First-principles data

[PBEsol ΔSCF on r²SCAN+rVV10 geometries] AlN(10-10) fully covered with Al-OH and N-H groups (one OH per top Al, one H per top N), Cl atom (bonded to Al; accepting an H bond from O; one of 3 alike) of intact adsorbed AlCl3, surface coverage 1.08 nm⁻² (remark: its lab check passed, but had no case like this; the surface is metastable, as it has a lower form; a bond of the surface opens): Cl 2p3/2 core-level binding energy (CLBE, from the surface's pre-adsorption vacuum level, aligned to one measured peak) = 203.58 eV
[PBEsol ΔSCF on r²SCAN+rVV10 geometries] amorphous SiO2 with a surface fluorine density of 4.1 nm⁻², Cl atom (bonded to Al; one of 3 alike) of intact adsorbed AlCl3, surface coverage 0.69 nm⁻² (remark: its lab check passed, but had no case like this; one small patch, and a learned potential made the glass; the surface is metastable, as it has a lower form): Cl 2p3/2 core-level binding energy (CLBE, from the surface's pre-adsorption vacuum level, aligned to one measured peak) = 204.75 eV
[RPBE ΔSCF on r²SCAN+rVV10 geometries] bare Cu(111), Cl atom (in BCl2; bonded to B) of the adsorbed product of the step BCl3 → BCl2* + Cl*, coverage 1.14 per nm² (remark: its lab check passed, but had no case like this; the product may have lower forms): EB(Cl 2p3/2) (EF = 0, calibrated to one experimental line) = 199.02 eV
[HSE06 ΔSCF on r²SCAN+rVV10 geometries] bare amorphous Al2O3, Cl atom (bonded to Al of the surface) of reacted SiMe3Cl (split into C3H9Si (on O) and Cl (on Al)), coverage 0.90 per nm² (remark: its lab check passed, but had no case like this; one small patch, and a learned potential made the glass; other products may be lower): Cl 2p3/2 core-level binding energy (CLBE, from the surface's pre-adsorption vacuum level, aligned to one measured peak) = 204.40 eV
[RPBE ΔSCF on r²SCAN+rVV10 geometries] 0.5 ML O(3-fold hollow)/W(110)-(2×1), Cl atom (in Cl3Ti; bonded to Ti, and to W of the surface) of the adsorbed product of the step TiCl4 → TiCl3* + Cl*, surface coverage 0.88 nm⁻² (remark: its lab check passed, but had no case like this; the product may have lower forms): EB(Cl 2p3/2) (EF = 0, calibrated to one experimental line) = 198.96 eV
[PBEsol ΔSCF on r²SCAN+rVV10 geometries] Si0.5Ge0.5(100) passivated with OH on the Si end and H on the Ge end of every dimer, switching sides from one dimer to the next in the row, Cl atom (bonded to Ge of the surface) of reacted Cl2 (split into Cl (on Ge) and Cl (on Si)), surface coverage 0.82 nm⁻² (remark: one random arrangement of the alloy; other products may be lower): Cl 2p3/2 core-level binding energy (CLBE, from the surface's pre-adsorption vacuum level, aligned to one measured peak) = 203.22 eV
[PBEsol ΔSCF on r²SCAN+rVV10 geometries] Mo(110), with half a layer of O in threefold hollows (2×1), Cl atom (in Cl4W; bonded to W; one of 2 alike) of reacted WCl5 (split into Cl4W (on Mo and O) and Cl (on Mo)), coverage 0.89 per nm² (remark: its lab check passed, but had no case like this; other products may be lower): EB(Cl 2p3/2) (EF = 0, calibrated to one experimental line) = 198.21 eV
[r²SCAN ΔSCF on r²SCAN+rVV10 geometries] non-crystalline HfO2 carrying 6.7 OH per nm² of surface, Cl atom (bonded to Hf of the surface) of reacted SiMeCl3 (split into CH3Cl2Si (on O) and Cl (on Hf)), surface coverage 0.84 nm⁻² (remark: its lab check passed, but had no case like this; one small patch, and a learned potential made the glass; other products may be lower): Cl 2p3/2 core-level binding energy (CLBE, from the surface's pre-adsorption vacuum level, aligned to one measured peak) = 202.13 eV
[r²SCAN ΔSCF on r²SCAN+rVV10 geometries] clean Ta(110), Cl atom (in AlCl2; bonded to Al, and to Ta of the surface) of the adsorbed product of the step AlCl3 → AlCl2* + Cl*, surface coverage 0.81 nm⁻² (remark: its lab check passed, but had no case like this; the product may have lower forms): EB(Cl 2p3/2) (EF = 0, calibrated to one experimental line) = 198.97 eV
[RPBE ΔSCF on r²SCAN+rVV10 geometries] (111) surface of iridium with 25% of its fcc hollows occupied by oxygen in a 2×2 superstructure, Cl atom (in Cl2Ga; bonded to Ga, and to Ir of the surface) of reacted GaCl3 (split into Cl2Ga (on Ir) and Cl (on Ir)), surface coverage 0.98 nm⁻² (remark: its lab check passed, but had no case like this; other products may be lower): EB(Cl 2p3/2) (EF = 0, calibrated to one experimental line) = 198.14 eV
[r²SCAN ΔSCF on r²SCAN+rVV10 geometries] bare C54-phase TiSi2(001), Cl atom (bonded to Ti of the surface; one of 3 alike) of reacted InCl3 (split into In (on Si) and 3 × Cl (on Ti)), surface coverage 0.64 nm⁻² (remark: its lab check passed, but had no case like this; the thin slab distorts; the surface is metastable, as it has a lower form; other products may be lower): EB(Cl 2p3/2) (EF = 0, calibrated to one experimental line) = 198.33 eV
[HSE06 ΔSCF on r²SCAN+rVV10 geometries] (0001)-oriented hexagonal La2O3 with a hydroxylated surface carrying 10.0 OH sites per nm², Cl atom (in AlClHO; bonded to Al; accepting an H bond from O) of the adsorbed product of the step O-AlCl2* + H2O → O-AlCl(OH)* + HCl (earlier: AlCl3 monomer binds at O-H and loses Cl as HCl), surface coverage 0.83 nm⁻² (remark: its lab check passed, but had no case like this; one of several forms of this termination; the surface is metastable, as it has a lower form; the product may have lower forms; a little less sure, as it converged slowly): Cl 2p3/2 core-level binding energy (CLBE, from the surface's pre-adsorption vacuum level, aligned to one measured peak) = 202.99 eV